Computed values

HSE06-D3(BJ) on r²SCAN+rVV10 geometries run on bilayer of α-In2Se3 (fourfold side down) on α-In2Se3 (fourfold side up) midway between AcBbA BcCaB and AcBbA CaAbC stacking, biaxial strain ε = +4%, site order: bottom to top, uppercase = anion (remark: not checked against measurements; sensitive to the layer spacing, which this method didn't relax) finished: bilayer energy minus that of the AcBbA BcCaB stacking order = 39.54 meV per unit cell